According to r²SCAN on r²SCAN+rVV10 geometries, a surface Hf atom (bonded to 3 O and 3 F, and to As of the adsorbate; 2.7 Å below the adsorbate-free surface's top heavy atom) beside intact adsorbed AsH3 on F-terminated amorphous HfO2 (6.7 F nm⁻²) (adsorbate coverage of 0.84 per nm²) (remark: one small patch, and a learned potential made the glass; the surface is metastable, as it has a lower form; a bond of the surface opens) has a Bader charge of Hf (ground state) of 2.63 e and a Bader charge of Hf (with the core hole, counting its charge) of 2.75 e.